Simulation summary

compound & symmetry & theory & remark & result \\
\hline
orthorhombic Mn2GaB2 & Cmmm, no. 65 & GGA-PBE & - & net spin moment 0.1 μB per atom \\
Al10P8SbAs & Pm & PBE+D3 & doubtful & average electron effective mass 0.32 m0 \\